Simulation summary

When Sn3SiO8 (Cmmm, No. 65) (ε_biax = +2% in the (100) plane) is calculated with GLLB-SC, the mean electron mass is 0.25 electron masses.
We ran DFT (LDA) on CdGe2Cl6 (P-3m1) and found that its mean electron mass is 0.46 electron masses.